First-principles data

We ran SevenNet-l3i5 (machine-learned potential) on SnSiO₄ [#3] and found that its compression modulus is 23 GPa.